Calculated properties

crystal	space group	system	theory	strain normal to the (001) plane [%]
roquesite (copper indium sulfide)	-	biaxially strained by +1.5% in the (001) plane	r2SCAN	-1.998
MoSi2-type Au2Al	I4/mmm	biaxially strained by -0.5% in the (001) plane	r2SCAN	0.599
MgBi2O6	P42/mnm	biaxially strained by +1% in the (001) plane	r2SCAN	-0.663
LaSc2Ga3	P4/mmm	biaxially strained by -0.8% in the (001) plane	r2SCAN	0.775